DFT results

HfSiO4 [I41/amd], Ni on Hf's site, charge -2, spin 1, about C2v symmetry, nucleus: Ni with 6 O at 2.07 to 2.20 Å, part of the defect and with the most spin / DD-PBE0 on HSE06 geometries (remark: not checked against measurements) / CQ(⁶¹Ni) -14.0 MHz